First-principles data

Boltzmann equation in PET-MAD, on a structure that the potential relaxed and DFT didn't run on BiScS₃ in Pnma, temperature: 200 finished: share of the lattice thermal conductivity that is tunnelling between modes at 200 K by the Boltzmann equation in a learned potential = 30 %, share of the heat-carrying phonons' scattering that is by four-phonon collisions at 200 K by the Boltzmann equation in a learned potential = 12 %, free path beyond which half of the heat is carried at 200 K by the Boltzmann equation in a learned potential = 2.5 nm